Computed values

[HSE06] Ga6Te4SeS, 2D sheet: electron affinity = 3.2 eV
[PBE] monoclinic YScN2(0 1 0) surface (C2/m, No. 12), 6.7 Å thick: electron affinity = 2.1 eV
[PBEsol] trigonal InGaAlAs3(11-20) surface (P3m1, No. 156), 8.2 Å thick: electron affinity = 4.1 eV
[PBEsol] cubic ruthenium ditelluride (RuTe2) (Pa-3, No. 205), (0 0 1) facet, 12.8 Å thick: electron affinity = 4.7 eV
[r²SCAN] W2S3Se (Cm), sheet, 3 layers (remark: doubtful): electron affinity = 3.6 eV
[r²SCAN+D3(BJ)] cubic Cs2YAgF6(1 1 0) surface (Fm-3m, No. 225), 13.3 Å thick: electron affinity = 2.8 eV
[PBEsol] InTe (C2/m), (010) surface, 4.4 Å film: electron affinity = 4.4 eV
[PBEsol] orthorhombic cesium strontium bromide (CsSrBr3) (Pnma, No. 62), (1 0 0) facet, 12.6 Å thick: electron affinity = 2.5 eV
[PBEsol] rhombohedral NaInS2(11-20) surface (R-3m, No. 166), 3.8 Å thick: electron affinity = 3.2 eV
[HSE06@PBE] rutile tin(IV) oxide(0 0 1) surface (P4_2/mnm, No. 136), 4.8 Å thick: electron affinity = 5.6 eV; vs experiment: SnO2 (P42/mnm): electron affinity 4.8 eV
[PBEsol] rhombohedral PbSnSeTe(11-20) surface (R3m, No. 160), 4.4 Å thick: electron affinity = 3.6 eV
[HSE06@PBE] Ga2AlNP2, (010) slab, approximately 7 Å thick, indexed in the unit cell of the ordered structure: electron affinity = 3.5 eV
[HSE03] TiO2-II (Pbcn), (100) surface, 4.6 Å film: electron affinity = 4.5 eV; vs experiment: TiO2 (rutile, P42/mnm): electron affinity 4 eV
[PBEsol+D3(BJ)] Bi3SbTe6, neutral tellurium-site vacancy (VTe) (site 4 of 6) in a sheet, 20-atom supercell: electron affinity = 4.5 eV
[PBE] rhombohedral CaZrBi2(11-20) surface (R-3m, No. 166), 4.3 Å thick: electron affinity = 3.7 eV
[LDA] SnPtS4 (P2/m), sheet, 1 layer: electron affinity = 5.1 eV
[LDA] Bi3SbTe4Se2, 2D sheet (remark: doubtful): electron affinity = 4.7 eV
[revPBE] orthorhombic Sc2TaNbO8(0 0 1) surface (Immm, No. 71), 3.4 Å thick: electron affinity = 3.8 eV
[LDA] rhombohedral chromic bromide (CrBr3) (R-3, No. 148), 2D sheet, layer count 2: electron affinity = 4.9 eV
[PBE] rhombohedral MnZn4Se5(11-20) surface (R3m, No. 160), 6.1 Å thick: electron affinity = 4.5 eV
[r²SCAN] Ba3GaN3, (0001) slab, thickness t ≈ 8 Å (ordered-cell indices), Al substitution at the outermost Ga sites: electron affinity = 2.0 eV
[PBE] W2NbReS8, 2D sheet: electron affinity = 4.0 eV
[PBEsol] 2H-ScCuO2(11-20) surface, 6.4 Å thick: electron affinity = 2.1 eV
[r²SCAN] tetragonal Cs2BrI(1 1 0) surface (P4/mmm, No. 123), 9.3 Å thick: electron affinity = 1.0 eV
[PBE] hexagonal carborundum (SiC) (P-6m2, No. 187), (11-20) facet, 10.8 Å thick: electron affinity = 4.4 eV; vs experiment: SiC (α (hexagonal), P63mc): electron affinity 3.3 eV
[PBE] tetragonal Cs3K2Cl5(1 1 0) surface (P4/mmm, No. 123), 8.6 Å thick: electron affinity = 1.2 eV
[PBEsol] clinoenstatite-type magnesium metagermanate(0 0 1) surface, 10.3 Å thick: electron affinity = 4.7 eV
[HSEsol] KO3Br (R3m), (11-20) surface, 14.8 Å film: electron affinity = 2.2 eV
[LDA] rock-salt PbTe (Fm-3m), (001) surface, 12.9 Å film: electron affinity = 3.8 eV; vs experiment: PbTe (cubic, Fm-3m): electron affinity 4.6 eV (298 K)
[PBEsol] KF (Fm-3m), (001) surface, 8.1 Å film: electron affinity = 0.7 eV
[PBEsol] trigonal GeSi3(11-20) surface (P3m1, No. 156), H-capped slab of thickness 3.9 Å: electron affinity = 2.7 eV
[LDA] tetragonal BSbO4(1 1 0) surface (I4_1/amd, No. 141), 4.4 Å thick: electron affinity = 6.8 eV